HSE06 hybrid DFT run on Al6Cu4IrNi (P4mm, no. 99), lattice fixed to that of Ru4IrNiAl6 finished: mean density of states in a window of roughly ±0.4 eV centred on EF = 0.219 states/eV per atom
DFT (PBEsol) run on AlCu4InS6 (Cm, no. 8), -1% strain applied along the [001] axis finished: mean density of states in a window of roughly ±0.4 eV centred on EF = 0.490 states/eV per atom, elastic strain energy = 0.428 meV per atom, σ (uniaxial, tension positive) = -0.741 GPa